| Compound | System | Theory | Remark | Result |
|---|---|---|---|---|
| (OH + H)/Ge(100)-(2×1) with one pair on every dimer and all pairs oriented alike along the row | band of the O-H stretch of OH bonded to Ge (4 modes per cell) at the reacting site before the step O-H* + HfCl4 → O-HfCl3* + HCl, 1.3 nm² surface cell | r²SCAN+rVV10 | - | lowest harmonic frequency in the band 3753 cm⁻¹; harmonic wave number of the uppermost mode in the band 3762 cm⁻¹ |
| NH₂/NH-terminated amorphous Si₃N₄ (4.3 NH₂/nm², 4.3 NH/nm²) | band of the scissor of NH2 bonded to Si (5 modes per cell), 1.2 nm² surface cell | r²SCAN+rVV10 | such values missed their lab check in r2SCAN+rVV10; one small patch, and a learned potential made the glass | lowest harmonic frequency in the band 1531 cm⁻¹; harmonic wave number of the uppermost mode in the band 1593 cm⁻¹; band position in the harmonic approximation with the electric vector perpendicular to the surface 1569 cm⁻¹; harmonic wavenumber for an electric field parallel to the surface 1540 cm⁻¹ |
| α-cristobalite SiO2(101) with 4.9 single silanols per nm² | band of the bend of CH bonded to two C and Hf (the 4th highest in wavenumber of 5 such; 2 modes per cell) at the reacting site before the step O-Hf(C5H5)(NMe2)2* → O-HfH(C5H5)(NMe2)* + MeN=CH2 (earlier: HfCp(NMe2)3 binds at O-H and loses NMe2 as HNMe2), 1.6 nm² cell | r²SCAN+rVV10 | such values missed their lab check in r2SCAN+rVV10 | lowest harmonic frequency in the band 907 cm⁻¹; harmonic wave number of the uppermost mode in the band 915 cm⁻¹ |
| bare Si(100), with buckled dimers (p(2×2)) | band of the twist of CH2 bonded to C and N (mixed with the wag of CH2 bonded to C and N; 4 modes per cell) at the reacting site after the step Hf(NEtMe)4 → Hf(NEtMe)3* + NEtMe*, 1.2 nm² cell | r²SCAN+rVV10 | the product may have lower forms | lowest harmonic frequency in the band 1323 cm⁻¹; harmonic wave number of the uppermost mode in the band 1334 cm⁻¹ |
| (10-10) face of AlN whose topmost Al atoms each carry one NH₂ and whose topmost N atoms each carry one H | band of the symmetric N-H stretch of weakly hydrogen-bonded NH2 bonded to Al (6 modes per cell), 0.9 nm² surface cell | r²SCAN+rVV10 | - | lowest harmonic frequency in the band 3439 cm⁻¹; harmonic wave number of the uppermost mode in the band 3455 cm⁻¹ |
| H-terminated 4H-SiC(0001) with bilayer steps | band of the bend of SiH bonded to three C (2 modes per cell) at the reacting site before the step H* + H* → H2(g) (at an atom of a step's edge and the lower terrace's nearest (C-H and Si-H); with very narrow terraces), 2.6 nm² surface cell | r²SCAN+rVV10 | less sure, as it couples to atoms that were held | lowest harmonic frequency in the band 807 cm⁻¹; harmonic wave number of the uppermost mode in the band 813 cm⁻¹ |
| hydroxylated α-Al₂O₃(0001) (15.3 bridging OH/nm²) | band of the bend of OH bonded to two Al (the highest in wavenumber of 3 such; 5 modes per cell) at the reacting site before the step O-H* + MoCl5 → O-MoCl4* + HCl, 1.4 nm² surface cell | r²SCAN+rVV10 | such values missed their lab check in r2SCAN+rVV10 | lowest harmonic frequency in the band 910 cm⁻¹; harmonic wave number of the uppermost mode in the band 956 cm⁻¹; band position in the harmonic approximation with the electric vector perpendicular to the surface 937 cm⁻¹; harmonic wavenumber for an electric field parallel to the surface 932 cm⁻¹ |